First-principles data

When Ti6MnP2 (P-62m) is calculated with DFT (r2SCAN), the EFG Vzz (Mn) is 4.12 ×10²¹ V/m², the quadrupole asymmetry parameter for manganese is 0.00, the absolute value of the nuclear quadrupole coupling constant of manganese is 32.9 MHz, the position of the highest-frequency peak in the manganese NQR spectrum is 9.86 MHz, the EFG Vzz (P) is 0.68 ×10²¹ V/m² and the quadrupole asymmetry parameter for phosphorus is 0.00.